Simulation summary

Al2N3H3 (space group Imm2, orthorhombic)
functional: HSE06
mean atomic volume: 9.1 Å3/atom